- amorphous In-Ga oxide (In:Ga = 2:1), O atom (bonded to 3 In at 2.12 to 2.15 Å), defect-free, quenched sample 5: r²SCAN with semicore states (remark: such values missed their lab check; a learned potential made the glass) quadrupole coupling C_Q of ¹⁷O 4.74 MHz
- amorphous Ga-Zn mixed oxide with a molar Ga-to-Zn ratio of 1:5, O atom (bonded to 2 Ga and 2 Zn; to 2 Ga and 1 Zn without the defect; 2.41 Å from the defect) at an O vacancy with one H 2.5 Å away (charge -1; as H on metal; the missing O was bonded to 1 Ga and 3 Zn; the metals nearest to the vacant site are Ga at 1.6 Å, Zn at 1.6 Å, Zn at 1.7 Å, Zn at 2.5 Å and Ga at 3.2 Å): r²SCAN (remark: such values missed their lab check; a learned potential made the glass; metals trap two of the electrons, and in HSE06 such forms are almost never as stable as charge +1) quadrupole coupling C_Q of ¹⁷O -3.40 MHz, field-gradient asymmetry η 0.70
- amorphous phase of In-Ga-Zn-O with 1:2:1 cation stoichiometry, O atom (bonded to 2 In, 1 Ga and 1 Zn; to 1 In, 1 Ga and 1 Zn without the defect; 3.95 Å from the defect) at an O vacancy (charge +2; the missing O was bonded to 1 In, 1 Ga and 1 Zn; nearest metals Ga at 1.9 Å, Zn at 2.1 Å, In at 3.0 Å, In at 3.1 Å and In at 3.4 Å): LAK on r²SCAN geometries (remark: such values missed their lab check; a learned potential made the glass; the structure isn't a minimum in HSE06; includes a lasting rearrangement of the glass) quadrupole coupling C_Q of ¹⁷O 3.34 MHz
- a-InGaZnO<sub>4</sub> (cooling rate 270 K/ps), O atom (bonded to 2 In, 1 Ga and 1 Zn; to 2 In and 1 Ga without the defect; 2.79 Å from the defect) at an O vacancy with one H 3.0 Å away (charge -1; as H on metal; the missing O was bonded to 1 In, 1 Ga and 1 Zn; the metals nearest to the vacant site are Zn at 1.6 Å, In at 2.0 Å, Ga at 2.5 Å, Zn at 3.1 Å and Zn at 3.5 Å): HSE06 on r²SCAN geometries (remark: such values missed their lab check; a learned potential made the glass; it may ionize in a larger cell; metals trap two of the electrons, and in HSE06 such forms are almost never as stable as charge +1; includes a lasting rearrangement of the glass) quadrupole coupling C_Q of ¹⁷O 4.04 MHz